CuSi [Immm] | DFT (r2SCAN) | NN Si–Si separation: 2.40 Å | nearest-neighbour Cu–Si distance: 2.43 Å